| Compound | Symmetry | Case | Method | Result |
|---|---|---|---|---|
| AgNiIn3 | P3m1, #156 | - | r²SCAN | DOS within ~0.2 eV of E_F 0.233 states/eV per atom; Drude plasma energy ħω_p averaged over directions 5.323 eV; ab-plane unscreened plasma frequency 5.672 eV; Drude plasma frequency for light polarized along c 4.547 eV; ρ_0λ averaged over transport directions 17.21 10⁻¹⁶ Ω m²; in-plane ρλ product 15.55 10⁻¹⁶ Ω m² |
| Co2PdSn4 | R-3m, #166 | +2.25% biaxial (0001) strain at constant perpendicular cell length | r²SCAN | DOS within ~0.2 eV of E_F 0.631 states/eV per atom; strain energy per atom 14.86 meV per atom; mean biaxial stress (tension positive) 5.276 GPa |
| TaSi2C3 | P3m1 | -1% uniaxial strain along [0001] | SCAN | DOS within ~0.2 eV of E_F 0.338 states/eV per atom |
| FeSi2 | P4/mmm | +2% uniaxial strain along [001], other dimensions held | r²SCAN | DOS within ~0.2 eV of E_F 0.391 states/eV per atom; avg. Fermi velocity v_F 2.588 10⁵ m/s; strain energy per atom 7.222 meV per atom; uniaxial stress (tension positive) 9.214 GPa |
| Z phase (TaCrN) | - | biaxial ε_∥ = -1.5%, (001) plane | rMGGAC | DOS within ~0.2 eV of E_F 0.327 states/eV per atom |
| BaSrSi4 | Immm, #71 | - | HISS | DOS within ~0.2 eV of E_F 0.419 states/eV per atom |
| VSi2 | Fddd, #70 | - | r2SCAN+rVV10 | DOS within ~0.2 eV of E_F 0.423 states/eV per atom |
| Ta3Mo5 | Fmmm, #69 | with the lattice vectors of W3Mo5 | r2SCAN+SOC | DOS within ~0.2 eV of E_F 0.464 states/eV per atom |
| V2Ni2PtPd | Pmm2, #25 | -1.5% biaxial (100) strain at constant perpendicular cell length | r²SCAN | DOS within ~0.2 eV of E_F 0.782 states/eV per atom; strain energy per atom 10.13 meV per atom; mean biaxial stress (tension positive) -8.899 GPa |
| Sr2ZnAl3 | Cm, #8 | - | HSE | DOS within ~0.2 eV of E_F 0.325 states/eV per atom |
| Cu3In | I4/mmm | on the lattice of Cu3Al | r²SCAN | DOS within ~0.2 eV of E_F 0.266 states/eV per atom; avg. Fermi velocity v_F 12.08 10⁵ m/s |
| Ti2VGe2Si4 | C222, #21 | - | rVV10 | DOS within ~0.2 eV of E_F 0.375 states/eV per atom |